PBE0-D3(BJ)//ωB97X-D3(BJ) predicts that the polar dissociation of an isolated TiF(OH) molecule to TiF⁺ and OH⁻ by electron impact (remark: not checked against measurements) has a thermochemical threshold energy at 0 K of 10.50 eV.
r2SCAN-D4//ωB97X-D3(BJ) gives the gas-phase dissociative ionization e⁻ + SiMe2(OH)2 → SiMe2(OH)⁺ + OH + 2 e⁻ (remark: not checked against measurements) a thermochemical threshold energy at 0 K of 11.76 eV.
B2GP-PLYP-D3(BJ)//ωB97X-D3(BJ) gives electron-impact cracking of NbFCl$_{4}$ gas to NbCl$_{4}$⁺ + F + 2e⁻ (remark: not checked against measurements) a thermochemical threshold energy at 0 K of 12.20 eV.
r2SCAN-D4//ωB97X-D3(BJ) predicts that the gas-phase dissociative electron attachment e⁻ + HfHF → HfF + H⁻ (remark: not checked against measurements) has a thermochemical threshold energy at 0 K of 2.14 eV.
ωB97M-V//ωB97X-D3(BJ) gives the gas-phase dissociative ionization e⁻ + SbH2(NEtMe) → SbH(NEtMe)⁺ + H + 2 e⁻ (remark: not checked against measurements) a thermochemical threshold energy at 0 K of 9.31 eV.
B2GP-PLYP-D3(BJ)//ωB97X-D3(BJ) gives the gas-phase dissociative ionization e⁻ + AlHMeCl → AlMeCl + H⁺ + 2 e⁻ (remark: not checked against measurements) a thermochemical threshold energy at 0 K of 17.06 eV.
B2GP-PLYP-D3(BJ)//ωB97X-D3(BJ) predicts that electron-impact dissociative attachment of C$_{3}$F$_{3}$ gas forming CFCCF and F⁻ (parent molecule: trifluoropropargyl radical) (remark: not checked against measurements; a ground state's spin is unsure) has a thermochemical threshold energy at 0 K of 1.21 eV.
PBE0-D3(BJ)//ωB97X-D3(BJ) gives the electron-impact fragmentation of CHF$_{2}$CF$_{2}$ gas into the cation CHF$_{2}$CF⁺ and the atomic anion F⁻ (parent molecule: 1,1,2,2-tetrafluoroethyl radical) (remark: not checked against measurements) a thermochemical threshold energy at 0 K of 11.58 eV.
ωB97M-V//ωB97X-D3(BJ) predicts that the gas-phase dissociative ionization e⁻ + Mg(OH)(OtBu) → Mg(OH) + OtBu⁺ (rearranged) + 2 e⁻ (remark: not checked against measurements) has a thermochemical threshold energy at 0 K of 9.99 eV.
B2GP-PLYP-D3(BJ)//ωB97X-D3(BJ) gives the gas-phase dissociative electron attachment e⁻ + i-C3F7I → CF3CFI + CF3⁻ (parent molecule: heptafluoro-2-iodopropane) (remark: not checked against measurements) a thermochemical threshold energy at 0 K of 1.97 eV.
ωB97M-V//ωB97X-D3(BJ) gives the gas-phase dissociative ionization e⁻ + Hf(SiMe3)Cl3 → Hf(SiMe3)Cl2⁺ (rearranged) + Cl + 2 e⁻ (remark: not checked against measurements) a thermochemical threshold energy at 0 K of 11.60 eV.
PBE0-D3(BJ)//ωB97X-D3(BJ) predicts that the gas-phase dissociative electron attachment e⁻ + AlH2(NMe2) → AlH2 + NMe2⁻ (remark: not checked against measurements) has a thermochemical threshold energy at 0 K of 3.44 eV.
r2SCAN-D4//ωB97X-D3(BJ) predicts that the Cl-loss channel forming LaCl$_{2}$(AsH$_{3}$)⁻ in DEA to gaseous LaCl$_{3}$(AsH$_{3}$) (remark: not checked against measurements; a ground state's spin is unsure) has a thermochemical threshold energy at 0 K of 4.19 eV.
ωB97M-V//ωB97X-D3(BJ) predicts that the gas-phase dissociative electron attachment e⁻ + CrI2 → CrI + I⁻ (remark: not checked against measurements) has a thermochemical threshold energy at 0 K of -0.60 eV.
PBE0-D3(BJ)//ωB97X-D3(BJ) gives the gas-phase reaction e + HNiPr$_{2}$ → NiPr$_{2}$ + H⁺ + 2e (parent molecule: diisopropylamine) a thermochemical threshold energy at 0 K of 17.45 eV.
CCSD(T)//ωB97X-D3(BJ) predicts that the electron-impact fragmentation of TiCl$_{2}$(NH$_{2}$) gas into the cation TiCl(NH$_{2}$)⁺ and the atomic anion Cl⁻ (remark: not checked against measurements) has a thermochemical threshold energy at 0 K of 8.60 eV.
B2GP-PLYP-D3(BJ)//ωB97X-D3(BJ) predicts that the gas-phase dissociative ionization e⁻ + W(NtBu)2(NMe2)2 → W(NtBu)(NMe2)2⁺ + NtBu + 2 e⁻ (remark: not checked against measurements) has a thermochemical threshold energy at 0 K of 11.31 eV.
ωB97M-V//ωB97X-D3(BJ) gives the gas-phase dissociative electron attachment e⁻ + SiF(OMe)2 → SiF(OMe)⁻ + OCH3 (remark: not checked against measurements) a thermochemical threshold energy at 0 K of 2.70 eV.
r2SCAN-D4//ωB97X-D3(BJ) predicts that the gas-phase ion-pair formation e⁻ + AsH2(NEtMe) → AsH2⁻ + NEtMe⁺ (rearranged) + e⁻ (remark: not checked against measurements) has a thermochemical threshold energy at 0 K of 6.19 eV.
ωB97M-V//ωB97X-D3(BJ) gives the gas-phase ion-pair dissociation e⁻ + TeO$_{2}$Cl$_{2}$ → TeO$_{2}$Cl⁺ (rearranged) + Cl⁻ + e⁻ (remark: not checked against measurements) a thermochemical threshold energy at 0 K of 8.03 eV.
PBE0-D3(BJ)//ωB97X-D3(BJ) gives the gas-phase dissociative ionization e⁻ + Mg(NH2)2 → Mg(NH2) + NH2⁺ + 2 e⁻ (remark: not checked against measurements) a thermochemical threshold energy at 0 K of 14.48 eV.
ωB97M-V//ωB97X-D3(BJ) predicts that the gas-phase dissociative electron attachment e⁻ + W(CO)5(PH3) → W(CO)5⁻ + PH3 (remark: not checked against measurements) has a thermochemical threshold energy at 0 K of -0.43 eV.
PBE0-D3(BJ)//ωB97X-D3(BJ) predicts that the gas-phase dissociative electron attachment e⁻ + VO(OMe)2 → V(OMe)2 + O⁻ (remark: not checked against measurements) has a thermochemical threshold energy at 0 K of 4.31 eV.
ωB97M-V//ωB97X-D3(BJ) predicts that the gas-phase dissociative ionization e⁻ + GeH2Br → GeH2 + Br⁺ + 2 e⁻ (remark: not checked against measurements) has a thermochemical threshold energy at 0 K of 14.04 eV.
ωB97M-V//ωB97X-D3(BJ) gives the gas-phase dissociative ionization e⁻ + MoF2Cl4 → MoF2Cl3⁺ + Cl + 2 e⁻ (remark: not checked against measurements) a thermochemical threshold energy at 0 K of 10.72 eV.
r2SCAN-D4//ωB97X-D3(BJ) predicts that the gas-phase ion-pair formation e⁻ + ZrF4(NHMe2) → ZrF3(NHMe2)⁺ + F⁻ + e⁻ (remark: not checked against measurements) has a thermochemical threshold energy at 0 K of 9.11 eV.
B2GP-PLYP-D3(BJ)//ωB97X-D3(BJ) gives the gas-phase dissociative ionization e⁻ + AuMe(NH3) → AuMe⁺ + NH3 + 2 e⁻ (remark: not checked against measurements) a thermochemical threshold energy at 0 K of 10.72 eV.
ωB97M-V//ωB97X-D3(BJ) predicts that the gas-phase dissociative electron attachment e⁻ + PCl2 → PCl⁻ + Cl (remark: not checked against measurements) has a thermochemical threshold energy at 0 K of 2.22 eV.
PBE0-D3(BJ)//ωB97X-D3(BJ) predicts that the gas-phase electron-impact dissociative ionization e + SnCl$_{4}$(PH$_{3}$) → SnCl$_{4}$⁺ + PH$_{3}$ + 2e (remark: not checked against measurements) has a thermochemical threshold energy at 0 K of 11.23 eV.
PBE0-D3(BJ)//ωB97X-D3(BJ) gives the ionizing electron–Rh(CO)$_{2}$(NO) collision producing Rh(CO)(NO) + CO⁺ + 2e in the gas phase (remark: not checked against measurements) a thermochemical threshold energy at 0 K of 15.21 eV.
B2GP-PLYP-D3(BJ)//ωB97X-D3(BJ) gives the gas-phase dissociative ionization e⁻ + MoCp2F → MoCp2⁺ + F + 2 e⁻ (remark: not checked against measurements) a thermochemical threshold energy at 0 K of 10.42 eV.
PBE0-D3(BJ)//ωB97X-D3(BJ) predicts that the gas-phase dissociative electron attachment e⁻ + RhCp(CO)(CNMe) → RhCp(CNMe)⁻ + CO (CNMe: methyl isocyanide) (remark: not checked against measurements) has a thermochemical threshold energy at 0 K of 1.37 eV.